Simulation summary

Crystal, Symmetry, Case, Functional, Result
GeSi2, "I41/amd, #141", "ε_[100] = +1%, uniaxial", PET-OMat-S (machine-learned potential), strain energy Es 0.878 meV/atom; uniaxial tensile stress (negative in compression) 1.349 GPa
orthorhombic SnWO4, -, ε_biax = +2.25% in the (100) plane, PET-OMAD-S (machine-learned potential), strain energy Es 6.781 meV/atom; average in-plane stress (σxx + σyy)/2 (tensile > 0) 3.442 GPa
Zn2CdS3, "P3m1, #156", ε_biax = +0.8% in the (11-20) plane, Stillinger-Weber (force field), strain energy Es 1.174 meV/atom; average in-plane stress (σxx + σyy)/2 (tensile > 0) 1.072 GPa
2H-SiC, "P63mc, #186", ε_biax = +1.5% in the (11-20) plane, r2SCAN+rVV10, strain energy Es 8.279 meV/atom; average in-plane stress (σxx + σyy)/2 (tensile > 0) 8.406 GPa
wurtzite CdO, -, "uniaxially strained by +2% along [1-100], zero transverse strain", DFT (PBEsol), strain energy Es 2.528 meV/atom; uniaxial tensile stress (negative in compression) 2.736 GPa
Ca3N2, P-3m1, +1.2% biaxial strain in the (10-10) plane, SOGGA, strain energy Es 0.671 meV/atom; average in-plane stress (σxx + σyy)/2 (tensile > 0) 0.628 GPa
Mg2C, "Fm-3m, #225", "+3% biaxial strain parallel to (001), zero out-of-plane strain", vdW-DF-cx, strain energy Es 19.72 meV/atom; average in-plane stress (σxx + σyy)/2 (tensile > 0) 7.010 GPa
GaZn2NaO4, "I-42m, #121", ε_biax = -1% in the (110) plane, CHGNet 0.3.0 (machine-learned potential), strain energy Es 0.985 meV/atom; average in-plane stress (σxx + σyy)/2 (tensile > 0) -1.217 GPa
Zn3S2Te, "I-4m2, #119", ε_biax = +2.4% in the (001) plane, PET-OMat-S (machine-learned potential), strain energy Es 6.008 meV/atom; average in-plane stress (σxx + σyy)/2 (tensile > 0) 1.764 GPa
Ga4In2PAs5, "Pmm2, #25", "uniaxially strained by -3.6% along [001], zero transverse strain", DFT (PBEsol), strain energy Es 10.07 meV/atom; uniaxial tensile stress (negative in compression) -3.794 GPa
Na, Im-3m, -0.75% biaxial strain in the (111) plane, EAM (force field), strain energy Es 0.227 meV/atom; average in-plane stress (σxx + σyy)/2 (tensile > 0) -0.124 GPa
Sn2O3, "C2/m, #12", ε_biax = -1% in the (001) plane, DFT-LDA, strain energy Es 1.357 meV/atom; average in-plane stress (σxx + σyy)/2 (tensile > 0) -1.502 GPa
MgCaSeS, "Amm2, #38", "uniaxially strained by -3.6% along [010], zero transverse strain", MACE-MPA-0 (machine-learned potential), strain energy Es 8.040 meV/atom; uniaxial tensile stress (negative in compression) -3.045 GPa
cinnabar-type CdTe, "P3121, #152", "ε_[1-100] = +0.5%, uniaxial", r2SCAN meta-GGA, strain energy Es 0.106 meV/atom; uniaxial tensile stress (negative in compression) 0.225 GPa
V2HfBaO8, "P-3m1, #164", "+2% biaxial strain parallel to (10-10), zero out-of-plane strain", r2SCAN meta-GGA, strain energy Es 6.114 meV/atom; average in-plane stress (σxx + σyy)/2 (tensile > 0) 2.819 GPa
ZnMg3O4, "Cmmm, #65", ε_biax = -2% in the (001) plane, SCAN+rVV10, strain energy Es 9.924 meV/atom; average in-plane stress (σxx + σyy)/2 (tensile > 0) -8.607 GPa